First-principles data

cubic InP (F-43m), selenium on the phosphorus sublattice at the P-core 30° Shockley partial dislocation, Burgers vector 1/6⟨112⟩, line along ⟨110⟩, glide plane (111), core structure: glide set, with its core atoms paired along the line, one defect per 16.7 Å of line | HSE06 on r2SCAN geometries (remark: not checked against measurements) | equilibrium charge state q at the dislocation core for E_F = E_VBM + E_g/2: 1 e | equilibrium charge state q in the bulk for E_F = E_VBM + E_g/2: 1 e
perovskite SrZrO3:Y,Ta (1 Y_Zr + 1 Ta_Zr per 8 f.u.), minimum-energy configuration among those sampled, fully optimized, P-1 symmetry, a ≤ b ≤ c in pseudocubic notation | PBEsol on r2SCAN+rVV10 geometries (remark: not checked against measurements) | average BEC of Ta along a: 7.15 e | ⟨Z*_bb⟩ of Ta: 7.09 e | ⟨Z*_cc⟩ of Ta: 6.63 e | average BEC of Y along a: 4.42 e | ⟨Z*_bb⟩ of Y: 4.49 e | ⟨Z*_cc⟩ of Y: 4.39 e
clean Si0.5Ge0.5(100)-p(2×2) with buckled dimers, surface Ge atom (bonded to 2 Si and Ge, and to Al of the adsorbate; 0.4 Å below the adsorbate-free surface's top heavy atom) beside reacted AlMe2Cl (split into CH3AlCl (on Ge and Si) and CH3 (on Si)), 0.82 nm⁻² coverage | r2SCAN on r2SCAN+rVV10 geometries (remark: one random arrangement of the alloy; other products may be lower) | net Bader charge of the germanium atom in the ground state: -0.78 e | final-state partial charge on Ge from Bader analysis, including the charge of the core hole: -1.12 e
monoclinic Ga2O3, C_O-Fe_Ga complex, charge +1, spin 2, on the Ga site with 6 O at a mean 2.00 Å and the O site with 3 Ga at a mean 1.87 Å, about Cs symmetry, nucleus: Ga with 4 O at 1.83 to 1.86 Å, 3.35 Å from the atom with the most spin, mean of 2 alike | HSE06 (remark: may be spin-contaminated; the isotropic part lacks core polarization) | ⁶⁹Ga isotropic hyperfine coupling: 8.41 MHz | dipolar hyperfine coupling T(⁶⁹Ga) (A∥ = A_iso + 2T): 0.96 MHz
amorphous In-Ga-Zn oxide (In:Ga:Zn = 3:1:1), O atom (of a hydroxyl; neighbours In at 2.23 Å (which has 6 O), In at 2.24 Å (6 O), Zn at 2.34 Å (6 O); H at 0.974 Å; 0.97 Å from the defect) at interstitial H (charge +1; as a hydroxyl; nearest metals In at 2.4 Å, Zn at 2.5 Å, Zn at 2.6 Å, In at 2.6 Å and In at 2.6 Å), 1 eV broadening, energy scale calibrated to ZnO's measured peak | LAK with a full core hole on r2SCAN geometries (remark: not checked against measurements; a learned potential made the glass) | O K-edge XAS peak cross-section (1st of 2 peaks): 1.29 Mb | X-ray absorption cross-section σ at the 2nd of 2 O K-edge peaks: 1.11 Mb
threefold-coordinated Si with two O and one Si neighbours and an unpaired dangling bond, near the SiO2/Si(111) interface, 1.4 Å into the amorphous SiO2 from interface 1, total charge 0, reaction: Si-H + H′2 → Si-H′ + HH′ | RPBE (remark: one path at one site in one model; the same calculation in HSE06 missed its lab check) | reactant-state energy measured from the neutral passivated site and a gas-phase H2 molecule at infinite separation: 0.39 eV | E(TS) w.r.t. isolated passivated site (q = 0) + gas-phase H2: 2.32 eV | final-state energy minus the summed energies of the separate neutral passivated site and gas-phase H2 molecule: 0.40 eV
isolated slab with 6 metal-atom layers built from bulk ferroelectric Pca21 ZrO2 in the (111) orientation, polar axis c, with 1 × (OH⁻ added on the positive face and H⁺ added on the negative face), doped with 1 Ge for Zr per 46 Å² cell, dopants in the middle layers | PBEsol on r2SCAN+rVV10 geometries (remark: not checked against measurements) | solution energy E_sol of Ge from rutile-type GeO2, with release of monoclinic ZrO2: 0.999 eV per Ge
zinc-blende ZnS (F-43m), Ti_Zn-Va_Zn complex, lowest-energy state along the hop path | HSE06 (remark: a rival form or path lies close; not checked against measurements) | lowest principal value of the force dipole tensor at defect charge q = 0 (positive when it dilates the crystal): -0.4 eV | median of the three elastic dipole tensor eigenvalues for the defect with charge 0 (positive when the crystal tends to expand): -0.2 eV | maximum eigenvalue of the elastic dipole tensor P_ij for q = 0 (positive = expansive): 0.0 eV
dimerized Ge(100) (2×1) fully covered by OH/H pairs, one per dimer, with the OH groups in line along one side of the row, Ti atom (in C6H18N3Ti; bonded to 3 N, and to O of the surface) of the adsorbed product of the step O-H* + Ti(NMe2)4 → O-Ti(NMe2)3* + HNMe2, 0.78 nm⁻² coverage | r2SCAN on r2SCAN+rVV10 geometries (remark: the product may have lower forms) | net Bader charge of the titanium atom in the ground state: 2.08 e
the reactant complex of the gas-phase oxidative addition CuCp + CH3OH → CuH(CH3O)Cp, singlet | r2SCAN-D4//ωB97X-D3(BJ) (remark: not checked against measurements) | relative enthalpy ΔH at 298 K (isolated reactants taken as zero): -105.6 kJ/mol
non-crystalline In-Ga oxide of metal composition In:Ga = 1:5, O atom (bonded to 1 In and 3 Ga; to 1 In and 2 Ga without the defect; 2.65 Å from the defect) at interstitial H (charge -1; as a hydroxyl; nearest metals Ga at 2.6 Å, Ga at 2.7 Å, Ga at 2.8 Å, Ga at 2.9 Å and Ga at 3.0 Å) | HSE06 on r2SCAN geometries (remark: such values missed their lab check; a learned potential made the glass; metals trap two of the electrons, and in HSE06 such forms are almost never as stable as charge +1; includes a lasting rearrangement of the glass) | C_Q (e²qQ/h) of ¹⁷O: 3.67 MHz
ZnO, Li_Zn-Va_O complex, charge 0, spin 1/2, about Cs symmetry, nucleus: O with 4 Zn at 1.95 to 1.99 Å, 1.95 Å from the atom with the most spin, mean of 2 alike | r2SCAN on HSE06 geometries (remark: this charge is never the stable one; in a test radical the isotropic part was over 25% off the all-electron value) | a_iso(¹⁷O): -19.1 MHz | ¹⁷O anisotropic hfi parameter (A∥ − a)/2: -3.87 MHz
4H-SiC, Au_Si center, 4H polytype, charge 0, spin 3/2, on the hexagonal site of Si, about C3v symmetry, nucleus: C with 4 Si at 1.87 to 1.89 Å, 4.8 Å from the atom with the most spin, mean of 3 alike | DD-PBE0 on HSE06 geometries | isotropic HFCC for ¹³C: 3.81 MHz | dipolar part of the ¹³C hyperfine interaction, (A∥ − A_iso)/2: 1.02 MHz | integrated spin magnetization in the atom's Voronoi volume: 0.027 electrons
In-Ga-Zn oxide (amorphous, 2:3:1 metal atomic ratio), Zn atom (bonded to 4 O; to 5 O without the defect; 2.14 Å from the defect) at an O vacancy (charge +2; the missing O was bonded to 2 Ga and 1 Zn; nearest metals Ga at 2.0 Å, Zn at 2.1 Å, Zn at 2.7 Å, Ga at 3.2 Å and Ga at 3.2 Å) | HSE06 on r2SCAN geometries (remark: such values missed their lab check; a learned potential made the glass; includes a lasting rearrangement of the glass) | ⁶⁷Zn quadrupolar coupling constant C_Q: -12.3 MHz
amorphous In-Ga-Zn oxide (In:Ga:Zn = 1:1:4), metal atom (of those within 4 Å) whose 1s level changes most at interstitial H (charge +1) | r2SCAN (remark: such values missed their lab check; a learned potential made the glass; some sites include a lasting rearrangement of the glass) | ⁷¹Ga nuclear quadrupole coupling constant C_Q (largest absolute value, 4 sites with Ga in that position): 22.7 MHz | 1σ spread in the absolute ⁷¹Ga quadrupole coupling constant C_Q across 4 sites where the atom is Ga: 6.3 MHz
diffusion of the Al self-interstitial along the coincidence interface of RuAl(110) with O-terminated α-quartz SiO2(0001), 10:6 coincidence cell, rotation angle 0°, SiO2 strained by 1.1% and -1% | PBEsol (remark: the same calculation in r2SCAN missed its lab check; an idealized interface; not relaxed in its magnetic state; the defect's lowest form includes an antisite, and might come apart; the interface was relaxed in a higher electronic state) | segregation energy of the defect from the RuAl lattice interior (negative = trapped at the boundary): -5.71 eV